We ran CCSD(T)//ωB97X-D3(BJ) on dissociative electron attachment to gas-phase HNO3 yielding HONO⁻ + O (parent molecule: nitric acid) (remark: not checked against measurements) and found that its thermochemical threshold energy at 0 K is 2.72 eV.
When electron-impact ion-pair formation of Os⁺ and I⁻ from gas-phase OsI is calculated with CCSD(T)//ωB97X-D3(BJ) (remark: not checked against measurements; includes a large, rough spin-orbit shift), the thermochemical threshold energy at 0 K is 7.61 eV.
When the gas-phase dissociative electron attachment e⁻ + Hdmamp → (CH3)2NCH2C(CH3)2 + OH⁻ (parent molecule: 1-dimethylamino-2-methyl-2-propanol) is calculated with PBE0-D3(BJ)//ωB97X-D3(BJ) (remark: not checked against measurements), the thermochemical threshold energy at 0 K is 2.24 eV.
When the reaction NHBr(g) + e⁻ → NBr(g) + H⁻(g) is calculated with PBE0-D3(BJ)//ωB97X-D3(BJ) (remark: not checked against measurements), the thermochemical threshold energy at 0 K is 2.76 eV.
When BiCl⁺ formation from gas-phase BiCl2 (e⁻ + BiCl2 → BiCl⁺ + Cl + 2e⁻) is calculated with PBE0-D3(BJ)//ωB97X-D3(BJ) (remark: not checked against measurements), the thermochemical threshold energy at 0 K is 11.00 eV.
We ran B2GP-PLYP-D3(BJ)//ωB97X-D3(BJ) on dissociative electron attachment to gas-phase PdBr yielding Br⁻ and Pd (remark: not checked against measurements) and found that its thermochemical threshold energy at 0 K is -0.90 eV.
When dissociative ionization of gaseous Mg(CF3)Cl to MgCl⁺ + CF3 + 2e⁻ by electron impact is calculated with r2SCAN-D4//ωB97X-D3(BJ) (remark: not checked against measurements), the thermochemical threshold energy at 0 K is 10.27 eV.
When the gas-phase dissociative electron attachment e⁻ + InMe3 → InMe2⁻ + CH3 is calculated with ωB97M-V//ωB97X-D3(BJ) (remark: not checked against measurements), the thermochemical threshold energy at 0 K is 1.50 eV.
We ran ωB97M-V//ωB97X-D3(BJ) on electron-impact polar dissociation of Mg(NH2) gas to NH2⁻ + Mg⁺ (remark: not checked against measurements) and found that its thermochemical threshold energy at 0 K is 8.75 eV.
When the gas-phase ion-pair formation e⁻ + B(CH2SiMe3)Cl2 → BCl2⁻ + CH2SiMe3⁺ (rearranged) + e⁻ is calculated with ωB97M-V//ωB97X-D3(BJ) (remark: not checked against measurements), the thermochemical threshold energy at 0 K is 9.66 eV.
When the gas-phase dissociative electron attachment e⁻ + WCp(CO)2(NO) → W(CO)2(NO)⁻ + Cp is calculated with r2SCAN-D4//ωB97X-D3(BJ) (remark: not checked against measurements; a ground state's spin is unsure), the thermochemical threshold energy at 0 K is 3.52 eV.
We ran r2SCAN-D4//ωB97X-D3(BJ) on the appearance of I⁺ from gaseous SnH2I under electron impact (co-products: SnH2 + 2 e⁻) (remark: not checked against measurements) and found that its thermochemical threshold energy at 0 K is 12.31 eV.
We ran ωB97M-V//ωB97X-D3(BJ) on the gas-phase dissociative ionization e⁻ + Co(NMe2) → Co⁺ + NMe2 + 2 e⁻ (remark: not checked against measurements; a ground state's spin is unsure; spin-contaminated) and found that its thermochemical threshold energy at 0 K is 9.67 eV.
We ran ωB97M-V//ωB97X-D3(BJ) on the gas-phase dissociative electron attachment e⁻ + In(NEtMe)2 → In(NEtMe)⁻ + NEtMe (remark: not checked against measurements) and found that its thermochemical threshold energy at 0 K is 0.53 eV.
When the gas-phase dissociative ionization e⁻ + IrCp(CO)(PH3) → IrCp(PH3)⁺ + CO + 2 e⁻ is calculated with B2GP-PLYP-D3(BJ)//ωB97X-D3(BJ) (remark: not checked against measurements), the thermochemical threshold energy at 0 K is 9.50 eV.
We ran PBE0-D3(BJ)//ωB97X-D3(BJ) on the gas-phase ion-pair formation e⁻ + c-C4F7 → c-C4F6⁺ + F⁻ + e⁻ (parent molecule: heptafluorocyclobutyl radical) (remark: not checked against measurements) and found that its thermochemical threshold energy at 0 K is 9.98 eV.